DFT results

bare m-ZrO2(-111) surface, C atom (bonded to 3 H and Al, and to Zr of the surface) of intact adsorbed AlMe2Cl, at a coverage of 0.75/nm²
functional: PBEsol ΔSCF on r2SCAN+rVV10 geometries
remark: its lab check passed, but had no case like this
core-level C 1s binding energy (from the vacuum level of the adsorbate-free surface, calibrated to one measured line): 288.65 eV

hydroxylated monoclinic HfO2(-111) surface (2.3 terminal OH/nm², 2.3 bridging OH/nm²), C atom (bonded to 3 H and O; C-O 1.43 Å; one of 3 alike) of intact adsorbed Ti(OMe)4, at a coverage of 0.76/nm²
functional: r2SCAN ΔSCF on r2SCAN+rVV10 geometries
remark: its lab check passed, but had no case like this; a bond of the surface opens
core-level C 1s binding energy (from the vacuum level of the adsorbate-free surface, calibrated to one measured line): 291.83 eV

hydroxylated (0001) surface of α-Al2O3 with a bridging OH density of 15.3 nm⁻², C atom (bonded to 3 H and C; one of 6 alike) of intact adsorbed Al(OiPr)3, at a coverage of 0.73/nm²
functional: HSE06 ΔSCF on r2SCAN+rVV10 geometries
remark: its lab check passed, but had no case like this
core-level C 1s binding energy (from the vacuum level of the adsorbate-free surface, calibrated to one measured line): 289.23 eV

MgO(111) (hydroxylated, bridging OH: 13.1 nm⁻²), C atom (bonded to 3 H and Ga; one of 3 alike) of intact adsorbed GaMe3, at a coverage of 1.09/nm²
functional: HSE06 ΔSCF on r2SCAN+rVV10 geometries
remark: its lab check passed, but had no case like this
core-level C 1s binding energy (from the vacuum level of the adsorbate-free surface, calibrated to one measured line): 286.83 eV

NiAl(110) (clean surface), C atom (in a molecule with no bond to the surface; bonded to 3 H and Pt; one of 3 alike) of intact adsorbed Pt(MeCp)Me3, at a coverage of 1.08/nm²
functional: PBEsol ΔSCF on r2SCAN+rVV10 geometries
remark: its lab check passed, but had no case like this; the hole is probably overscreened in this small cell; a charge-transfer final state, so the main line may lie higher
core-level C 1s binding energy (from the Fermi level, calibrated to one measured line): 284.12 eV

bare (110)-oriented tantalum surface, C atom (in CH3Ga; bonded to 3 H and Ga) of reacted GaMe3 (split into CH3Ga (on Ta) and 2 × CH3 (on Ta)), at a coverage of 0.81/nm²
functional: PBEsol ΔSCF on r2SCAN+rVV10 geometries
remark: its lab check passed, but had no case like this; other products may be lower; a charge-transfer final state, so the main line may lie higher
core-level C 1s binding energy (from the Fermi level, calibrated to one measured line): 283.81 eV

bare diamond(100), with symmetric dimers (2×1), surface C atom (bonded to 3 C, and to Si of the adsorbate; 0.1 Å above the adsorbate-free surface's top heavy atom) beside reacted SiH4 (split into SiH3 (on C) and H (on C)), coverage 0.99 per nm²
functional: r2SCAN ΔSCF on r2SCAN+rVV10 geometries
remark: its lab check passed, but had no case like this; other products may be lower
core-level C 1s binding energy (from the vacuum level of the adsorbate-free surface, calibrated to one measured line): 290.13 eV
core-level C 1s binding-energy shift (relative to the substrate's own line): -0.82 eV
initial-state part of the C 1s shift (relative to the substrate's own line): -0.71 eV
final-state (screening) part of the C 1s shift (relative to the substrate's own line): -0.11 eV

bare (111)-oriented iridium surface, C atom (in CO; bonded to O, and to Ir of the surface) of the adsorbed product of the step W(CO)6 → W(CO)5* + CO*, at a coverage of 0.98/nm²
functional: r2SCAN ΔSCF on r2SCAN+rVV10 geometries
remark: its lab check passed, but had no case like this; the product may have lower forms
core-level C 1s binding energy (from the Fermi level, calibrated to one measured line): 286.12 eV

amorphous InGaZnO4 with a surface OH density of 6.9 nm⁻², C atom (in C4H11O3Si; bonded to 2 H, O and C; one of 2 alike) of the adsorbed product of the step O-Si(OEt)3* + H2O → O-Si(OH)(OEt)2* + EtOH (earlier: Si(OEt)4 binds at O-H and loses OEt as EtOH), at a coverage of 0.86/nm²
functional: HSE06 ΔSCF on r2SCAN+rVV10 geometries
remark: its lab check passed, but had no case like this; one small patch, and a learned potential made the glass; the surface is metastable, as it has a lower form; the product may have lower forms
core-level C 1s binding energy (from the vacuum level of the adsorbate-free surface, calibrated to one measured line): 290.96 eV

bare 4H-SiC(11-20), surface C atom (bonded to 3 Si, and to Si of the adsorbate; 0.1 Å above the adsorbate-free surface's top heavy atom) beside reacted SiMe3(NMe2) (split into C4H12NSi (on C and Si) and CH3 (on Si)), coverage 0.93 per nm²
functional: PBEsol ΔSCF on r2SCAN+rVV10 geometries
remark: its lab check passed, but had no case like this; other products may be lower
core-level C 1s binding energy (from the vacuum level of the adsorbate-free surface, calibrated to one measured line): 288.82 eV
core-level C 1s binding-energy shift (relative to the substrate's own line): 0.72 eV

bare (10-10) facet of hexagonal wurtzite ZnO, C atom (in C2H5; bonded to 3 H and C) of the adsorbed product of the step ZnEt2 → ZnEt* + Et*, at a coverage of 0.75/nm²
functional: r2SCAN ΔSCF on r2SCAN+rVV10 geometries
remark: its lab check passed, but had no case like this; the product may have lower forms
core-level C 1s binding energy (from the vacuum level of the adsorbate-free surface, calibrated to one measured line): 289.36 eV

bare (111)-oriented aluminum surface, C atom (in C3NiO3; bonded to O and Ni; one of 3 alike) of the adsorbed product of the step Ni(CO)4 → Ni(CO)3* + CO*, at a coverage of 0.91/nm²
functional: RPBE ΔSCF on r2SCAN+rVV10 geometries
remark: its lab check passed, but had no case like this; the product may have lower forms
core-level C 1s binding energy (from the Fermi level, calibrated to one measured line): 286.28 eV

GaN(10-10) (clean surface), C atom (bonded to 2 H and C, and to Ga of the surface) of intact adsorbed C2H4, at a coverage of 1.01/nm²
functional: PBEsol ΔSCF on r2SCAN+rVV10 geometries
remark: its lab check passed, but had no case like this
core-level C 1s binding energy (from the vacuum level of the adsorbate-free surface, calibrated to one measured line): 288.64 eV

InP(110) (clean surface), C atom (bonded to 3 H and C; one of 2 alike) of intact adsorbed iPrOH, at a coverage of 0.68/nm²
functional: PBEsol ΔSCF on r2SCAN+rVV10 geometries
remark: its lab check passed, but had no case like this
core-level C 1s binding energy (from the vacuum level of the adsorbate-free surface, calibrated to one measured line): 289.94 eV

bare (111)-oriented rhodium surface, C atom (bonded to 3 H and C) of intact adsorbed HNEtMe, at a coverage of 1.01/nm²
functional: PBEsol ΔSCF on r2SCAN+rVV10 geometries
remark: its lab check passed, but had no case like this
core-level C 1s binding energy (from the Fermi level, calibrated to one measured line): 284.50 eV

bare (110)-oriented tungsten surface, C atom (in C8H21N2Si; bonded to 2 H, N and C; C-N 1.49 Å, C-C 1.51 Å) of reacted SiH2(NEt2)2 (split into C8H21N2Si (on W) and H (on W)), at a coverage of 0.67/nm²
functional: RPBE ΔSCF on r2SCAN+rVV10 geometries
remark: its lab check passed, but had no case like this; other products may be lower
core-level C 1s binding energy (from the Fermi level, calibrated to one measured line): 285.89 eV

bare (111)-oriented platinum surface, C atom (in C9H15Pt; bonded to 3 H and Pt; 5.8 Å above the adsorbate-free surface's top heavy atom; one of 2 alike) of the adsorbed product of the step Pt(MeCp)Me3 → C9H15Pt* + H* (Pt(MeCp)Me3 dissociates at a C-H bond of the ring's methyl), at a coverage of 0.94/nm²
functional: PBEsol ΔSCF on r2SCAN+rVV10 geometries
remark: its lab check passed, but had no case like this; the program warned about the relaxation's electronic state; the product may have lower forms; a charge-transfer final state, so the main line may lie higher
core-level C 1s binding energy (from the Fermi level, calibrated to one measured line): 283.92 eV

bare Cu2O(111), C atom (bonded to H and 2 C; one of 3 alike) of intact adsorbed pyridine, coverage 0.81 per nm²
functional: HSE06 ΔSCF on r2SCAN+rVV10 geometries
remark: its lab check passed, but had no case like this; another termination may be more stable; the surface is metastable, as it has a lower form; includes a rearrangement of the slab; less sure, as electrons probably drifted into a level that the hole pulls down
core-level C 1s binding energy (from the vacuum level of the adsorbate-free surface, calibrated to one measured line): 290.98 eV

TiO2(001) (anatase, hydroxylated, terminal OH at 4.7 nm⁻²), C atom (in C11H19O2Ti; bonded to 3 H and C; 4.4 Å above the adsorbate-free surface's top heavy atom; one of 3 alike) of the adsorbed product of the step O-Ti(C5Me5)(OMe)2* + H2O → O-Ti(C5Me5)(OH)(OMe)* + MeOH (earlier: Ti(C5Me5)(OMe)3 binds at O-H and loses OMe as MeOH), at a coverage of 0.78/nm²
functional: r2SCAN ΔSCF on r2SCAN+rVV10 geometries
remark: its lab check passed, but had no case like this; the real surface's full reconstruction is left out; the product may have lower forms
core-level C 1s binding energy (from the vacuum level of the adsorbate-free surface, calibrated to one measured line): 291.24 eV

bare (0001)-oriented cobalt surface, C atom (bonded to 3 C and Pt) of intact adsorbed Pt(MeCp)Me3, at a coverage of 1.19/nm²
functional: RPBE ΔSCF on r2SCAN+rVV10 geometries
remark: its lab check passed, but had no case like this; at best metastable, as a reacted form is lower
core-level C 1s binding energy (from the Fermi level, calibrated to one measured line): 285.08 eV

pristine β-Ga2O3(010), C atom (in C2H5; bonded to 2 H and C, and to Ga of the surface) of reacted ZnEt2 (split into C2H5Zn (on Ga and O) and C2H5 (on Ga)), at a coverage of 0.73/nm²
functional: HSE06 ΔSCF on r2SCAN+rVV10 geometries
remark: its lab check passed, but had no case like this; the surface is metastable, as it has a lower form; other products may be lower
core-level C 1s binding energy (from the vacuum level of the adsorbate-free surface, calibrated to one measured line): 289.48 eV

α-cristobalite SiO2(101) with 4.9 Q³ silanols/nm², C atom (in C12H29O4Zr; bonded to H, O and 2 C; C-O 1.40 Å, C-C 1.52 Å; one of 3 alike) of reacted Zr(OiPr)4 (turned into C12H29O4Zr (with H from the slab, on O)), at a coverage of 0.61/nm²
functional: HSE06 ΔSCF on r2SCAN+rVV10 geometries
remark: its lab check passed, but had no case like this; other products may be lower
core-level C 1s binding energy (from the vacuum level of the adsorbate-free surface, calibrated to one measured line): 291.42 eV

bare Ru(0001), C atom (bonded to 2 H, N and C; one of 6 alike) of intact adsorbed Ta(NtBu)(NEt2)3, coverage 0.63 per nm²
functional: RPBE ΔSCF on r2SCAN+rVV10 geometries
remark: its lab check passed, but had no case like this
core-level C 1s binding energy (from the Fermi level, calibrated to one measured line): 285.48 eV

bare (111)-oriented copper surface, C atom (bonded to 2 F, and to 2 Cu of the surface) of intact adsorbed CF2, at a coverage of 1.14/nm²
functional: RPBE ΔSCF on r2SCAN+rVV10 geometries
remark: its lab check passed, but had no case like this
core-level C 1s binding energy (from the Fermi level, calibrated to one measured line): 286.35 eV